Within HISS, interstitial H near the interface of amorphous HfO2 on amorphous Al2O3 (1.0 Å into the amorphous Al2O3 from interface 1, bonded to 1 O at charge +1, bonded to 1 Al + 1 Hf at charge -1, Fermi level at the VBM of amorphous HfO2, against H2 molecules) (remark: one site in one model; not checked against measurements) is found to have a formation energy (q = +1) of -3.65 eV and a formation energy (q = -1) of 5.01 eV.